First-principles data

Task: estimate the r2SCAN+rVV10 result for the band of the Si-O stretch of OH bonded to Hf and Si (one mode per cell) at the reacting site after the step O-Hf(C5H5)(OH)2* + H2O → O-Hf(OH)3* + CpH (earlier: HfCp(NMe2)3 binds at O-H and loses NMe2 as HNMe2, then H2O replaces the grafted group's NMe2 with OH, releasing HNMe2 (twice)) on hydroxylated α-cristobalite SiO₂(101) (single silanols, 4.9 OH/nm²) (1.6 nm² cell) (remark: the product may have lower forms).
Answer: average bond length for the stretching mode 1.650 Å and Cartesian force constant of the bonded pair projected onto the bond axis 22.1 eV/Å²